{"compound": "Si(001) with an overlayer of Si₄O₅N₂", "system": "N atom (bonded to 1 B at 1.53 Å and 2 Si at 1.70 to 1.72 Å; bonded to the added B; 2.1 Å into the amorphous Si4O5N2 from the interface) at a Si dangling bond (backed by two N and one O) with B in place of the Si (charge 0; 1.6 Å into the amorphous Si4O5N2 from the interface) in a stack", "method": "r²SCAN ΔSCF on HSE06 geometries", "remark": "atoms' shifts narrowly missed their lab check; one small model of the interface", "core-level N 1s binding-energy shift (relative to the same atom without the defect) [eV]": -0.05}
{"compound": "hydroxylated m-ZrO₂(-111) at a bridging OH coverage of 4.5 nm⁻²", "system": "N atom (in C4H12NSi; bonded to 2 C and Si, and to Zr of the surface) of the adsorbed product of the step O-H* + SiH2(NEt2)2 → O-SiH2(NEt2)* + HNEt2, coverage 0.75 × 10¹⁴ cm⁻²", "method": "r²SCAN ΔSCF on r²SCAN+rVV10 geometries", "remark": "not checked against measurements; the product may have lower forms", "core-level N 1s binding-energy shift (relative to N bonded to 2 C and Si in gaseous SiH2(NEt2)2) [eV]": 0.01, "initial-state part of the N 1s shift (relative to N bonded to 2 C and Si in gaseous SiH2(NEt2)2) [eV]": 1.22, "final-state (screening) part of the N 1s shift (relative to N bonded to 2 C and Si in gaseous SiH2(NEt2)2) [eV]": -1.21}
{"compound": "clean AlN(10-10)", "system": "N atom (in C6H18HfN3; bonded to 2 C and Hf) of the adsorbed product of the step Hf(NMe2)4 → Hf(NMe2)3* + NMe2*, coverage 1.08 × 10¹⁴ cm⁻²", "method": "PBEsol ΔSCF on r²SCAN+rVV10 geometries", "remark": "not checked against measurements; the product may have lower forms", "core-level N 1s binding-energy shift (relative to N bonded to 2 C and Hf in gaseous Hf(NMe2)4) [eV]": 0.02}
{"compound": "NiSi(010) (clean surface, Pnma indexing, b = shortest axis)", "system": "N atom (bonded to 2 H, and to Si of the surface) of intact adsorbed NH2, coverage 0.89 × 10¹⁴ cm⁻²", "method": "RPBE ΔSCF on r²SCAN+rVV10 geometries", "remark": "not checked against measurements; the thin slab distorts; the surface is metastable, as it has a lower form", "core-level N 1s binding-energy shift (relative to N bonded to 3 H in gaseous NH3, after adding the adsorbate-free surface's work function) [eV]": -3.08}
{"compound": "bare W(110) surface", "system": "N atom (in C6H18HfN3; bonded to 2 C and Hf) of the adsorbed product of the step Hf(NMe2)4 → Hf(NMe2)3* + NMe2*, coverage 0.88 × 10¹⁴ cm⁻²", "method": "r²SCAN ΔSCF on r²SCAN+rVV10 geometries", "remark": "not checked against measurements; the product may have lower forms; the hole is probably overscreened in this small cell; a charge-transfer final state, so the main line may lie higher", "core-level N 1s binding-energy shift (relative to N bonded to 2 C and Hf in gaseous Hf(NMe2)4, after adding the adsorbate-free surface's work function) [eV]": 0.07, "final-state (screening) part of the N 1s shift (relative to N bonded to 2 C and Hf in gaseous Hf(NMe2)4, after adding the adsorbate-free surface's work function) [eV]": -1.72}
{"compound": "amorphous Al2O3 with 7.2 F per nm²", "system": "N atom (bonded to 2 C, and to Al of the surface) of intact adsorbed pyridine, coverage 0.90 per nm²", "method": "r²SCAN ΔSCF on r²SCAN+rVV10 geometries", "remark": "not checked against measurements; one small patch, and a learned potential made the glass; the surface is metastable, as it has a lower form", "core-level N 1s binding-energy shift (relative to N bonded to 2 C in gaseous pyridine) [eV]": 2.16, "initial-state part of the N 1s shift (relative to N bonded to 2 C in gaseous pyridine) [eV]": 3.11, "final-state (screening) part of the N 1s shift (relative to N bonded to 2 C in gaseous pyridine) [eV]": -0.95}
{"compound": "Mo(110)-(2×1)-O (θ = 1/2, 3-fold hollow sites)", "system": "N atom (bonded to 2 C and Zr; one of 2 alike) of intact adsorbed Zr(NMe2)4, coverage 0.89 × 10¹⁴ cm⁻²", "method": "PBEsol ΔSCF on r²SCAN+rVV10 geometries", "remark": "not checked against measurements; partly dissociated, with a bond stretched by over 18%; the hole is probably overscreened in this small cell", "core-level N 1s binding-energy shift (relative to N bonded to 2 C and Zr in gaseous Zr(NMe2)4, after adding the adsorbate-free surface's work function) [eV]": 0.28}
{"compound": "SiO₂(101) (α-cristobalite, single SiOH: 4.9 nm⁻²)", "system": "N atom (in C8H19MoN2O; bonded to C and Mo) of the adsorbed product of the step O-Mo(NtBu)2(NMe2)* + H2O → O-Mo(NtBu)2(OH)* + HNMe2 (earlier: Mo(NtBu)2(NMe2)2 binds at O-H and loses NMe2 as HNMe2), coverage 0.61 × 10¹⁴ cm⁻²", "method": "PBEsol ΔSCF on r²SCAN+rVV10 geometries", "remark": "not checked against measurements; the product may have lower forms", "core-level N 1s binding-energy shift (relative to N bonded to C and Mo in gaseous Mo(NtBu)2(NMe2)2) [eV]": 1.34}